Calculated properties

Within PBE+D3(BJ), a nanosheet of gallium(II) sulfide [P-6m2] (1-layer) (remark: doubtful) is found to have a conduction-band effective mass of 0.54 m0.